Computed values

Within RPBE, the (0001) surface of Ru3Pt (R-3m) (slab: large) is found to have a H adsorption energy (RPBE) of -0.02 eV.

the (0001) NiSr surface (P6_3/mmc) (slab: large) was studied in RPBE, where its H adsorption energy (RPBE) equals -0.49 eV, its ΔE_CO* (RPBE) equals -0.41 eV and its RPBE adsorption energy of H relative to that of CO equals -0.08 eV.

The (010) surface of La3GeTe2 (Fddd) was studied in RPBE, where its H adsorption energy (RPBE) equals 0.00 eV.

Within RPBE, the (11-20) CuIn3Ni surface (P3m1) (slab: large) (remark: relaxed again to a volume 10% larger than its try's) is found to have a H adsorption energy (RPBE) of 0.06 eV, a ΔE_CO* (RPBE) of -1.00 eV and a RPBE adsorption energy of H relative to that of CO of 1.06 eV.

the (0001) cobalt monogermanide surface (P-62m) (slab: large) was studied in RPBE, where its H adsorption energy (RPBE) equals -0.70 eV, its Cl adsorption energy (RPBE) equals -0.86 eV and its ΔE_H* − ΔE_Cl* (RPBE) equals 0.15 eV.

The (10-10) surface of D019 Fe3Sn (P63/mmc) (slab: large) was studied in RPBE, where its H adsorption energy (RPBE) equals -0.44 eV, its Cl adsorption energy (RPBE) equals -0.89 eV and its ΔE_H* − ΔE_Cl* (RPBE) equals 0.46 eV.

Within RPBE, the (001) surface of La2Bi9SnO2Se7 (Cm) is found to have a H adsorption energy (RPBE) of 0.11 eV, a ΔE_OH* (RPBE) of 0.05 eV and a RPBE adsorption energy of H relative to that of OH of 0.06 eV.

Within RPBE, the (0001) B3InIr6Sn2 surface (P-62m) (slab: large) is found to have a H adsorption energy (RPBE) of -0.18 eV, a S adsorption energy (RPBE) of -0.68 eV and a ΔE_H* − ΔE_S* (RPBE) of 0.50 eV.